First-principles data

anisotropic Eliashberg theory in r2SCAN gives Zr2TaSi2 (P4/mbm, #127) a superconducting temperature by anisotropic Eliashberg theory in r2SCAN of 0.0 K.